First-principles data

r²SCAN run on interstitial O near the interface of Al2O3 on Ga-terminated GaAs(001), 0.7 Å into the GaAs from interface 2, the lower cation-terminated (001) face of GaAs against Al2O3, bonded to 4 Al at charge 0, bonded to 2 Al at charge -2 (remark: one site in one model; the defect moves or rebonds away from this site; its depth differs with its charge; the same calculation in HSE06 missed its lab check) finished: 0/-2 trap level above the GaAs valence band edge = 0.49 eV
HISS run on arsenic dangling bond with three Ga neighbours plus an added H atom, near the interface of a HfO2 on GaAs(110) stack, 1.1 Å into GaAs from interface 2, bottom GaAs (110) face / HfO2 (remark: one site in one model; one charge is only metastable; a lower structure may be missing; the passivant doesn't stay bonded at the defect; the defect moves or rebonds away from this site; a nearby site is lower; a lower state of another sort isn't counted; includes a wider rearrangement of the stack; its depth differs with its charge; the same calculation in HSE06 missed its lab check) finished: -1/-2 trap level above the GaAs valence band edge = 1.71 eV